Simulation summary

We ran r2SCAN meta-GGA on the (112) facet of Co2FeMn in No. 123 and found that its electron work function is 4.12 eV.

We ran r2SCAN meta-GGA on Sc4C3 in I-43d and found that its net magnetic moment μ is 0.00 μB per atom.